DFT results

When monoclinic BeCuGaSe3 in Cm (Cm ordering, 57% unlike pairs) is calculated with PET-OMat-S+D3(BJ) (machine-learned potential), the volume is 19.9 Å³/atom.
We ran r2SCAN on orthorhombic Ni3Cu2Zn3 in Immm ((001)-plane biaxial strain: +1.5%) and found that its volume is 11.9 Å³/atom.
When monoclinic MoWFe2As4 in Pm is calculated with HSE06, the volume is 15.8 Å³/atom.
When tetragonal MgPbZn2Se4 in I-42m is calculated with r2SCAN, the volume is 27.2 Å³/atom.